Calculated properties

[PBEsol+D3(BJ)] Al4PN2Sb in P-4m2: density of states within about 0.2 eV of the Fermi energy = 0.217 states/eV per atom
[r2SCAN] Cu2In2Sn in P-3m1: density of states within about 0.2 eV of the Fermi energy = 0.311 states/eV per atom, direction-averaged ω_p = 7.543 eV, Drude ħω_p (ab-plane component) = 7.338 eV, free-carrier plasma energy in the c direction = 7.936 eV, orientationally averaged ρλ figure of merit = 10.29 10⁻¹⁶ Ω m², (ρλ)_ab = 10.93 10⁻¹⁶ Ω m²
[WC] Zr5Ga in P4/mmm: density of states within about 0.2 eV of the Fermi energy = 1.202 states/eV per atom
[PBEsol] Sr2RuGa in R3m, +1.5% biaxial strain in the (0001) plane: density of states within about 0.2 eV of the Fermi energy = 0.844 states/eV per atom, average v_F = 3.401 10⁵ m/s, E(ε) − E(0) = 5.010 meV per atom, avg. in-plane stress (+ = tension) = 1.565 GPa
[TM] Mo4CoP in I422: density of states within about 0.2 eV of the Fermi energy = 0.938 states/eV per atom
[vdW-DF-cx] ZrTiMo2Si2 in P4mm: density of states within about 0.2 eV of the Fermi energy = 0.657 states/eV per atom
[r2SCAN] LaPdSi in I4_1md: density of states within about 0.2 eV of the Fermi energy = 0.569 states/eV per atom
[HSE06] Mg2AuRh in P4/mmm: density of states within about 0.2 eV of the Fermi energy = 0.194 states/eV per atom